First-principles data

sX-LDA gives AcRhH6 [R-3m, #166] a computed smallest direct gap of 2.860 eV.

RS-DDH+SOC gives MgZn4Se2Te3 [R3m, #160] a computed smallest direct gap of 1.438 eV.

DFT-HSE06 predicts that SrGaAlTeSe3 [Aem2] has a computed smallest direct gap of 2.627 eV.

LAK predicts that NaSc2BiO6 [R3, #146] has a computed smallest direct gap of 2.662 eV.